Computed values

Ca3Sn2O7 in Cmmm
functional: DD-r2SCANH
calculated band gap: 4.82 eV

AlIrFeHf in F-43m
functional: TM
volume: 14.3 Å³ per atom

V3Hf3C5N in P4/mmm
functional: MACE-MPA-0 (machine-learned potential)
lowest optical phonon at the zone centre (negative if imaginary): 73.34 cm⁻¹

Ni4Li2As3P in Amm2
functional: DFT (PBEsol)
density: 5.830 g/cm³
mean distance to the nearest neighbour: 2.372 Å
lattice constant a: 5.557 Å
lattice constant b: 5.366 Å
lattice constant c: 9.637 Å
mean distance from P to its 5 nearest neighbours: 2.220 Å